Simulation summary

cubic calcium fluoride, -0.5% [111] uniaxial strain by PBEsol => electron effective mass 0.55 m0
La4Ti3O12 (R-3, No. 148) by PBEsol => electron effective mass 1.60 m0
PdS6Br2 (P-1), +1% uniaxial strain along [001], other dimensions held by r²SCAN+rVV10 (remark: doubtful) => electron effective mass 1.30 m0
Rb2LiRhF6 (Fm-3m, No. 225) by r2SCAN => electron effective mass 2.97 m0